DFT results

Compound	Symmetry	Functional	Result
Pt2Sb	Aea2, no. 41	r2SCAN meta-GGA	partial DOS of Pt 5d states at E_F per eV and Pt atom 0.39; partial DOS of Sb 5s states at E_F per eV and Sb atom 0.079; partial DOS of Sb 5p states at E_F per eV and Sb atom 0.35
YNiGa	Pnma, no. 62	r2SCAN meta-GGA	partial DOS of Y 4d states at E_F per eV and Y atom 0.59; partial DOS of Ni 3d states at E_F per eV and Ni atom 0.44; partial DOS of Ga 4s states at E_F per eV and Ga atom 0.034; partial DOS of Ga 4p states at E_F per eV and Ga atom 0.58
Pr6Fe13Bi	I4/mcm, no. 140	r2SCAN meta-GGA	partial DOS of Pr 5d states at E_F per eV and Pr atom 0.77; partial DOS of Fe 3d states at E_F per eV and Fe atom 0.48; partial DOS of Bi 6s states at E_F per eV and Bi atom 0.019; partial DOS of Bi 6p states at E_F per eV and Bi atom 0.15
RaCuOsO5	C2/c	r2SCAN+U	partial DOS of Ra 6d states at E_F per eV and Ra atom 0.033; partial DOS of Cu 3d states at E_F per eV and Cu atom 0.13; partial DOS of Os 5d states at E_F per eV and Os atom 0.62; partial DOS of O 2p states at E_F per eV and O atom 0.14
Y2PtAl8	P4/mmm	r2SCAN meta-GGA	partial DOS of Y 4d states at E_F per eV and Y atom 0.44; partial DOS of Pt 5d states at E_F per eV and Pt atom 0.13; partial DOS of Al 3p states at E_F per eV and Al atom 0.19
La3Mg2Pd4	C2/m, no. 12	r2SCAN meta-GGA	partial DOS of La 5d states at E_F per eV and La atom 1.07; partial DOS of La 4f states at E_F per eV and La atom 0.095; partial DOS of Pd 4d states at E_F per eV and Pd atom 0.12
BaYGa2	P4/mmm, no. 123	r2SCAN meta-GGA	partial DOS of Ba 5d states at E_F per eV and Ba atom 0.51; partial DOS of Y 4d states at E_F per eV and Y atom 0.68; partial DOS of Ga 4s states at E_F per eV and Ga atom 0.064; partial DOS of Ga 4p states at E_F per eV and Ga atom 0.47
Sr5P9	Fdd2, no. 43	r2SCAN meta-GGA	partial DOS of Sr 4d states at E_F per eV and Sr atom 0.15; partial DOS of P 3p states at E_F per eV and P atom 0.27
Hf3Pd	P4/mmm, no. 123	r2SCAN meta-GGA	partial DOS of Hf 5d states at E_F per eV and Hf atom 0.88; partial DOS of Pd 4d states at E_F per eV and Pd atom 0.28
PrRu3B2	P6/mmm, no. 191	r2SCAN meta-GGA	partial DOS of Pr 5d states at E_F per eV and Pr atom 0.17; partial DOS of Ru 4d states at E_F per eV and Ru atom 1.01; partial DOS of B 2p states at E_F per eV and B atom 0.15
La3Mg3Pt2Cu	P-62m, no. 189	r2SCAN meta-GGA	partial DOS of La 5d states at E_F per eV and La atom 1.03; partial DOS of La 4f states at E_F per eV and La atom 0.13; partial DOS of Pt 5d states at E_F per eV and Pt atom 0.14; partial DOS of Cu 3d states at E_F per eV and Cu atom 0.068
Ce2SBr2	R-3m, no. 166	r2SCAN+rVV10	partial DOS of Ce 5d states at E_F per eV and Ce atom 0.63; partial DOS of Ce 4f states at E_F per eV and Ce atom 0.63; partial DOS of S 3p states at E_F per eV and S atom 0.021; partial DOS of Br 4p states at E_F per eV and Br atom 0.025